r2SCAN+U run on PbCo₂V₂O₈ (I4₁cd) finished: field gradient Vzz (Pb) = -9.84 ×10²¹ V/m², field gradient's asymmetry (Pb) = 0.94, field gradient Vzz (Co) = 9.99 ×10²¹ V/m², field gradient's asymmetry (Co) = 0.24, quadrupole coupling size (Co) = 101 MHz, highest NQR line (Co) = 21.6 MHz
r2SCAN+rVV10 run on Mo2SBr2 (Cmcm) finished: volume = 23.0 Å³ per atom
r²SCAN run on Zr₆FeS₂ (Pnnm) finished: nearest neighbours (Zr–Fe) = 2.63 Å, nearest neighbours (Zr–S) = 2.65 Å
r2SCAN+rVV10 run on C13H14CuN2O6 (P-1) finished: mean electron mass = 20.00 electron masses
r2SCAN+rVV10 run on C20H22Br2I2N8O4S2 (P-1) finished: nearest neighbours (H–N) = 1.04 Å, nearest neighbours (C–H) = 1.08 Å, nearest neighbours (C–N) = 1.33 Å, nearest neighbours (C–C) = 1.37 Å, nearest neighbours (O–S) = 1.45 Å, nearest neighbours (H–Br) = 2.25 Å
r²SCAN run on BaPd₂InGe (P4/nmm) finished: theoretical band gap = 0.00 eV
r2SCAN+rVV10 run on thallium(III) bromide (R3̄) finished: volume = 32.0 Å³ per atom
r²SCAN run on Fe₂MnAl (F4̄3m) finished: colour CIELAB (L*) = 76, colour CIELAB (a*) = 0.00, colour CIELAB (b*) = 5, colour CIELAB (C*) = 5